formula, symmetry, case, theory, calculated band gap E_g [eV]
Ge₃Pd₄Si, I4mm, [100] axis strained uniaxially by -1.6%, PBE+rVV10L, 0.0